First-principles data

Calculations on the orthorhombic La2OSe2 (110) surface (Cmc21) (film 12.0 angstroms in thickness) with HISS yield a theoretical direct gap Eg,dir of 2.806 eV. With r2SCAN meta-GGA, we obtain for the monoclinic Cu2GeHgS3Se (010) surface (Cm) (film 11.7 angstroms in thickness) a theoretical direct gap Eg,dir of 0.769 eV. With r2SCAN meta-GGA, we obtain for orthorhombic Mg2SSe4Zn3 (Imm2) a theoretical direct gap Eg,dir of 2.355 eV. Calculations on the monoclinic Cd3HgS3Se (010) surface (Cm) (film 10.4 angstroms in thickness) with DFT-LDA yield a theoretical direct gap Eg,dir of 1.379 eV. With HSE06 hybrid DFT, we obtain for the orthorhombic disodium acetylide (010) surface (Immm) (film 13.5 angstroms in thickness) a theoretical direct gap Eg,dir of 4.396 eV. Calculations on the cubic BiRb3 (110) surface (Fm-3m) (film 9.5 angstroms in thickness) with r2SCAN meta-GGA yield a theoretical direct gap Eg,dir of 0.231 eV. With vdW-DF3-opt2, we obtain for a sheet of TlOCl (Pmmn) (2 layers) a theoretical direct gap Eg,dir of 1.293 eV. Calculations on the α-PbO2-type magnesium difluoride (010) surface (film 5.6 angstroms in thickness) with WC yield a theoretical direct gap Eg,dir of 6.630 eV. Experimentally, bulk MgF2 (P42/mnm) has an optical gap of 11.8 eV (single crystal).